First-principles data

According to r2SCAN+rVV10, the reaction H2S(g) → SH* + H* (dissociative adsorption) at the two atoms of one dimer (bare Si and bare Si) on otherwise H-passivated Si(001)-2×1 surface (surface supercell of 2.36 nm²) has a ΔZPE‡ (transition state minus adsorbed state) of -0.05 eV, a ZPE correction to the apparent activation barrier, measured from the separated reactants of 0.03 eV, a change in the pre-reaction adsorption energy on including ZPE of 0.08 eV and a change in zero-point energy from the separated reactants to the product of 0.07 eV.